[r²SCAN] TiMoGaC (space group P-6m2): R(450 nm) = 49 %, R(550 nm) = 45 %, R(633 nm) = 53 %, R(650 nm) = 54 %
[r²SCAN+rVV10] 6R-PbI2: mean Bader basin volume V_Bader of Pb = 26.7 Å^3, mean Bader basin volume V_Bader of I = 49.9 Å^3
[r²SCAN] Nb6FeRh (space group Pm-3): net magnetization = 0.0 μB per atom
[r²SCAN] Sc5Sb4Se (space group Immm), 121Sb Mössbauer spectrum: mean isomer shift δ with respect to InSb = 1.40 mm/s
[r²SCAN] Ca3H5Cl (space group Cmcm): principal EFG component V_zz at the Cl site = 1.38 ×10²¹ V/m², Cl quadrupolar asymmetry parameter η_Q = 0.66, magnitude of the Cl quadrupole coupling constant = 2.73 MHz, Cl NQR frequency ν_NQR (highest line) = 1.46 MHz
[r²SCAN] Sr2Pd4GeSb3 (space group P-4m2): nearest-neighbour Pd–Ge distance = 2.64 Å, nearest-neighbour Pd–Sb distance = 2.64 Å, nearest-neighbour Sr–Sb distance = 3.49 Å
[r²SCAN] Sc2O2(SeO3) (space group P21/c): electron effective mass m* along a direction tilted 7° from the reciprocal axis a* = 1.2 mₑ, electron effective mass along a direction 7° from [001] = 2.5 mₑ, electron effective mass along the b axis = 7.0 mₑ
[r²SCAN] TmTi2Ga4 (space group I4/mmm): principal EFG component V_zz at the Ti site = -2.53 ×10²¹ V/m², Ti quadrupolar asymmetry parameter η_Q = 0.00, magnitude of the Ti quadrupole coupling constant = 15.1 MHz, Ti NQR frequency ν_NQR (highest line) = 3.24 MHz, principal EFG component V_zz at the Ga site = -6.76 ×10²¹ V/m², Ga quadrupolar asymmetry parameter η_Q = 0.36
[r²SCAN+rVV10] Y4BeI5 (space group C2/m): nearest-neighbour Y–Be distance = 2.64 Å, nearest-neighbour Y–I distance = 3.08 Å
[r²SCAN] Ca4PdAu3 (space group Pmm2): second-order elastic constant C11 = 65.9 GPa, second-order elastic constant C12 = 44.1 GPa, second-order elastic constant C13 = 33.2 GPa, second-order elastic constant C22 = 82.0 GPa, second-order elastic constant C23 = 46.3 GPa, second-order elastic constant C33 = 94.1 GPa
[r²SCAN] Pd4Cu4Au (space group I4/mmm): unscreened intraband plasma energy = 6.49 eV, unscreened plasma energy (minimum over polarisation directions) = 6.27 eV, plasmonic quality factor −ε_1/ε_2 at 633 nm = 0.67, solar absorptance at zero transmittance = 31 %, T_vis of a 10 nm film = 29 %, spectral width of the hyperbolic regime = 0.00 eV
[r²SCAN] Ca2ZnAl3 (space group Cm): absorption cross section per unit volume of a small sphere in water from 400 to 700 nm = 12 μm²/μm³, absorption cross section per unit volume of a small sphere in water from 700 to 1350 nm = 5.0 μm²/μm³